UPd2Si2 (No. 139), ε_biax = +1.2% in the (001) plane | GGA-PBEsol | DOS within ~0.4 eV of E_F 1.534 states/eV per atom | E(ε) − E(0) 3.165 meV per atom | average of the two in-plane principal stresses (tension taken as positive) 2.252 GPa
BaMoSbO6 (P-31c) | r2SCAN meta-GGA | mass per unit volume 5.316 g/cm3 | average nearest-neighbor distance ⟨d_NN⟩ 2.053 Å | lattice constant a 5.378 Å | cell length c 11.25 Å | average distance from the Sb site to its 6 nearest neighbors 2.014 Å